DFT results

At the PBEsol at r2SCAN's lattice level, a sulfur substitutional on oxygen complexed with a tin substitutional on hafnium in monoclinic hafnium oxide (P2₁/c, No. 14) (C1-symmetric defect at the 3-fold O site, q = +4) shows an average distance between the defect S atom and 2 neighboring O atoms of 1.573 Å.